Sc3SnB [Pm-3m, no. 221] / a learned potential, quasi-harmonic to first order, on a structure that the potential relaxed and DFT didn't / average linear thermal expansion coefficient at 300 K (machine-learning potential): 9.3 ×10⁻⁶ K⁻¹ / average coefficient of linear thermal expansion between 300 and 1000 K from a machine-learned interatomic potential: 10.1 ×10⁻⁶ K⁻¹ / average Grüneisen parameter at 300 K from a machine-learning potential: 1.35 / MLIP-predicted isochoric thermal pressure coefficient at 300 K: 2.44 MPa/K / αa(300 K) from a machine-learned interatomic potential: 9.3 ×10⁻⁶ K⁻¹ / αb (300 K, MLIP): 9.3 ×10⁻⁶ K⁻¹
Zr5Si3N [P63/mcm, no. 193] / a learned potential, quasi-harmonic to first order, on a structure that the potential relaxed and DFT didn't / average linear thermal expansion coefficient at 300 K (machine-learning potential): 7.4 ×10⁻⁶ K⁻¹ / average coefficient of linear thermal expansion between 300 and 1000 K from a machine-learned interatomic potential: 8.1 ×10⁻⁶ K⁻¹ / average Grüneisen parameter at 300 K from a machine-learning potential: 1.63 / MLIP-predicted isochoric thermal pressure coefficient at 300 K: 3.53 MPa/K / αa(300 K) from a machine-learned interatomic potential: 4.3 ×10⁻⁶ K⁻¹ / αb (300 K, MLIP): 4.3 ×10⁻⁶ K⁻¹
NaLa3O4 [Pm-3m, no. 221] / a learned potential, quasi-harmonic to first order, on a structure that the potential relaxed and DFT didn't / average linear thermal expansion coefficient at 300 K (machine-learning potential): 9.1 ×10⁻⁶ K⁻¹ / average coefficient of linear thermal expansion between 300 and 1000 K from a machine-learned interatomic potential: 10.1 ×10⁻⁶ K⁻¹ / average Grüneisen parameter at 300 K from a machine-learning potential: 1.54 / MLIP-predicted isochoric thermal pressure coefficient at 300 K: 3.52 MPa/K / αa(300 K) from a machine-learned interatomic potential: 9.1 ×10⁻⁶ K⁻¹ / αb (300 K, MLIP): 9.1 ×10⁻⁶ K⁻¹
CaLaON [F-43m, no. 216] / a learned potential, quasi-harmonic to first order, on a structure that the potential relaxed and DFT didn't / average linear thermal expansion coefficient at 300 K (machine-learning potential): 10.9 ×10⁻⁶ K⁻¹ / average coefficient of linear thermal expansion between 300 and 1000 K from a machine-learned interatomic potential: 11.8 ×10⁻⁶ K⁻¹ / average Grüneisen parameter at 300 K from a machine-learning potential: 1.59 / MLIP-predicted isochoric thermal pressure coefficient at 300 K: 3.48 MPa/K / αa(300 K) from a machine-learned interatomic potential: 10.9 ×10⁻⁶ K⁻¹ / αb (300 K, MLIP): 10.9 ×10⁻⁶ K⁻¹
Gd3TiBi5 [P63/mcm, no. 193] / a learned potential, quasi-harmonic to first order, on a structure that the potential relaxed and DFT didn't / average linear thermal expansion coefficient at 300 K (machine-learning potential): 14.7 ×10⁻⁶ K⁻¹ / average coefficient of linear thermal expansion between 300 and 1000 K from a machine-learned interatomic potential: 14.9 ×10⁻⁶ K⁻¹ / average Grüneisen parameter at 300 K from a machine-learning potential: 1.95 / MLIP-predicted isochoric thermal pressure coefficient at 300 K: 2.95 MPa/K / αa(300 K) from a machine-learned interatomic potential: 13.4 ×10⁻⁶ K⁻¹ / αb (300 K, MLIP): 13.4 ×10⁻⁶ K⁻¹
Ni3Ga3Si4 [Im-3m, no. 229] / a learned potential, quasi-harmonic to first order, on a structure that the potential relaxed and DFT didn't / average linear thermal expansion coefficient at 300 K (machine-learning potential): 12.1 ×10⁻⁶ K⁻¹ / average coefficient of linear thermal expansion between 300 and 1000 K from a machine-learned interatomic potential: 13.0 ×10⁻⁶ K⁻¹ / average Grüneisen parameter at 300 K from a machine-learning potential: 1.81 / MLIP-predicted isochoric thermal pressure coefficient at 300 K: 4.95 MPa/K / αa(300 K) from a machine-learned interatomic potential: 12.1 ×10⁻⁶ K⁻¹ / αb (300 K, MLIP): 12.1 ×10⁻⁶ K⁻¹
Dy2Ni2As [P63/mmc] / PET-OMat, quasi-harmonic to first order, on a structure that the potential relaxed and DFT didn't / average linear thermal expansion coefficient at 300 K (machine-learning potential): 8.0 ×10⁻⁶ K⁻¹ / average Grüneisen parameter at 300 K from a machine-learning potential: 1.07 / MLIP-predicted isochoric thermal pressure coefficient at 300 K: 2.11 MPa/K / αa(300 K) from a machine-learned interatomic potential: 21.3 ×10⁻⁶ K⁻¹ / αb (300 K, MLIP): 21.3 ×10⁻⁶ K⁻¹ / αc (300 K, MLIP): -18.6 ×10⁻⁶ K⁻¹
SrTlIn [P63mc, no. 186] / PET-OMAD, quasi-harmonic to first order (on a structure that the potential relaxed and DFT didn't) / average linear thermal expansion coefficient at 300 K (machine-learning potential): 25.4 ×10⁻⁶ K⁻¹ / average Grüneisen parameter at 300 K from a machine-learning potential: 1.78 / αa(300 K) from a machine-learned interatomic potential: 17.8 ×10⁻⁶ K⁻¹ / αb (300 K, MLIP): 17.8 ×10⁻⁶ K⁻¹ / αc (300 K, MLIP): 40.6 ×10⁻⁶ K⁻¹
Y4Sn3 [I-43d, no. 220] / a learned potential, quasi-harmonic to first order, on a structure that the potential relaxed and DFT didn't / average linear thermal expansion coefficient at 300 K (machine-learning potential): 10.0 ×10⁻⁶ K⁻¹ / average coefficient of linear thermal expansion between 300 and 1000 K from a machine-learned interatomic potential: 10.3 ×10⁻⁶ K⁻¹ / average Grüneisen parameter at 300 K from a machine-learning potential: 1.43 / MLIP-predicted isochoric thermal pressure coefficient at 300 K: 2.05 MPa/K / αa(300 K) from a machine-learned interatomic potential: 10.0 ×10⁻⁶ K⁻¹ / αb (300 K, MLIP): 10.0 ×10⁻⁶ K⁻¹
Zr5Ir3C [P63/mcm, no. 193] / a learned potential, quasi-harmonic to first order, on a structure that the potential relaxed and DFT didn't / average linear thermal expansion coefficient at 300 K (machine-learning potential): 8.2 ×10⁻⁶ K⁻¹ / average coefficient of linear thermal expansion between 300 and 1000 K from a machine-learned interatomic potential: 8.6 ×10⁻⁶ K⁻¹ / average Grüneisen parameter at 300 K from a machine-learning potential: 2.06 / MLIP-predicted isochoric thermal pressure coefficient at 300 K: 4.55 MPa/K / αa(300 K) from a machine-learned interatomic potential: 5.0 ×10⁻⁶ K⁻¹ / αb (300 K, MLIP): 5.0 ×10⁻⁶ K⁻¹
RhZr3Te3 [P63/m, no. 176] / a learned potential, quasi-harmonic to first order, on a structure that the potential relaxed and DFT didn't / average linear thermal expansion coefficient at 300 K (machine-learning potential): 6.3 ×10⁻⁶ K⁻¹ / average Grüneisen parameter at 300 K from a machine-learning potential: 0.62 / MLIP-predicted isochoric thermal pressure coefficient at 300 K: 0.87 MPa/K / αa(300 K) from a machine-learned interatomic potential: 0.1 ×10⁻⁶ K⁻¹ / αb (300 K, MLIP): 0.1 ×10⁻⁶ K⁻¹ / αc (300 K, MLIP): 18.7 ×10⁻⁶ K⁻¹
PrW4C4 [I4/m] / PET-OMat, quasi-harmonic to first order (on a structure that the potential relaxed and DFT didn't) / average linear thermal expansion coefficient at 300 K (machine-learning potential): 6.1 ×10⁻⁶ K⁻¹ / average coefficient of linear thermal expansion between 300 and 1000 K from a machine-learned interatomic potential: 7.1 ×10⁻⁶ K⁻¹ / average Grüneisen parameter at 300 K from a machine-learning potential: 1.35 / αa(300 K) from a machine-learned interatomic potential: 8.8 ×10⁻⁶ K⁻¹ / αb (300 K, MLIP): 8.8 ×10⁻⁶ K⁻¹ / αc (300 K, MLIP): 0.6 ×10⁻⁶ K⁻¹